First-principles data

compound; case; functional; remark; result
Mo(PF3)6* dissociation into Mo(PF3)5* and PF3* on Mo(110); -; RPBE//rev-vdW-DF2; "only an estimate, as no saddle converged; a reactant or product has no intact minimum; further bonds break past the saddle"; ETS − E(gas-phase reactant) 2.55 eV
Rh(211): cyclo[CH2CH2CH2CH2CH2]* → cyclo[CH2CH2CH2CH2CH]* + H*; -; RPBE//rev-vdW-DF2; -; ETS − E(gas-phase reactant) 0.87 eV
formation of CH2OH* and H* from CH3OH* on the Ru(0001) slab with EtCp preadsorbed at a surface density of 1.9 nm⁻²; slab cell with a surface area of 1.59 nm²; rev-vdW-DF2; "this method missed its lab check on clean surfaces' barriers; any barrier to entering the layer is left out"; ETS − E(gas-phase reactant) 0.17 eV
dissociation of adsorbed SiH3Br into SiH2Br* and H* on Si-terminated t-MoSi2(112) (tetragonal); -; RPBE//rev-vdW-DF2; -; ETS − E(gas-phase reactant) 0.64 eV
reaction Al(Cp)* → Al* + (Cp)* on Al-terminated θ-CuAl2(001) precovered with 10.9 Al per nm²; slab cell with a surface area of 1.46 nm²; RPBE//rev-vdW-DF2; -; ETS − E(gas-phase reactant) -0.30 eV
dissociation step O2(a) → 2 O(a) on Ir(111) bearing an adlayer of 1.2 EtCp per square nanometre; slab cell with a surface area of 1.61 nm²; optB88-vdW//rev-vdW-DF2; "the same calculation in rev-vdW-DF2 missed its lab check on clean surfaces' barriers; any barrier to entering the layer is left out"; ETS − E(gas-phase reactant) -1.53 eV
SiBr2I2* dissociation into SiBrI2* and Br* on the Si-terminated C49-TiSi2(021) surface (a < c < b); -; RPBE//rev-vdW-DF2; "the path may rise further; only an estimate, as no saddle converged"; ETS − E(gas-phase reactant) 0.50 eV
loss of one Cl atom from adsorbed SiHCl3 to the Co/Si-terminated CoSi2(110) surface, leaving SiHCl2* and Cl*; -; RPBE//rev-vdW-DF2; it probably has a faster way to split; ETS − E(gas-phase reactant) 0.92 eV
the reaction AlH3(N(CH3)3)* → AlH2(N(CH3)3)* + H* on Al/Ni-terminated NiAl(110) precovered with 22.4 Ni per nm²; 0.94 nm² cell; r2SCAN+rVV10//rev-vdW-DF2; "the same calculation in rev-vdW-DF2 missed its lab check on clean surfaces' barriers; may include the slab's own magnetism"; "ETS − E(gas-phase reactant) -3.40 eV; ΔΔE_TS (covered − clean, each vs. gas phase) -1.14 eV"